Simulation summary

Formula, Symmetry, Case, Method, Result
MgIrRhAl, F-43m, -, r2SCAN meta-GGA, V/N 13.8 Å^3/atom
GaIn5Sb6, P3m1, -, r2SCAN meta-GGA, V/N 34.2 Å^3/atom
C3H6N8, P-1, P = 2 GPa, DD-RSH-CAM, calculated minimum direct band gap 6.945 eV
CaSc2O4, Pnma, +3% uniaxial strain along [010], HSE06 hybrid DFT, calculated minimum direct band gap 5.210 eV